Calculated properties

Q: What does r²SCAN give for the (110) PdSrTe surface (#109) (4.7-Å-thick slab)?
A: The surface energy σ is 0.57 J m-2.